Computed values

compound	space group	case	method	remark	result
LiTa4Os5	C2/m	(201) surface	r2SCAN	-	work function 4.49 eV
AlGa2In5As8	I-4m2, #119	-	HSE06	-	computed band gap 0.73 eV
Ga15In16Si2P31	Pm, #6	-	r²SCANh	-	magnetic moment 0.00 μB/atom
SrCaTe2	R-3m	-	HSE06	-	computed least direct gap 3.35 eV
BiLiTeSe	R3m, #160	Vac_Bi⁰ center	r²SCAN+rVV10	unsure	change of the net moment by a vacancy 0.00 μB
hexagonal Sb2Te	P-3m1	(01-11) surface	r²SCAN+D4	-	work function 4.25 eV
tellurium disulfide	P-3m1, #164	-	HSE06	-	computed band gap 0.59 eV
Ir2Ga3Y3O12	Ia-3d, #230	-	HSE06	-	computed band gap 3.16 eV
Cd(OH)2	Cm	(100) surface	r2SCAN	-	surface energy 0.68 J/m2
Al3K9H4F14	P2_1/c, #14	-	r2SCAN	-	shear modulus 15 GPa; Young's modulus 39 GPa
Ni6Sr3As2P4	Immm, #71	-	r2SCAN	-	density 5.69 g/cm³; energy above competing phases 50 meV/atom; cohesive energy 4.33 eV/atom; states at Fermi level 0.60 per eV per atom
ReNa2O4	I4/mmm, #139	-	r2SCAN	-	shear modulus 52 GPa; Young's modulus 134 GPa
In4NiSr	Cmcm, #63	(112) facet, NSP calculation	r2SCAN	-	work function 3.73 eV
Ca2SF2	P-3m1, #164	(01-13) facet	r2SCAN	-	surface energy 0.61 J/m2
Ba19Se21	P-1, #2	-	r²SCAN+rVV10	-	formation energy -2.23 eV/atom
ZnAu3LaBa	P2_1/m, #11	-	r2SCAN	-	formation energy -0.78 eV/atom